DFT results

MgZn3Se4 (No. 221) | SevenNet-0 (machine-learned potential) | bulk modulus 68 GPa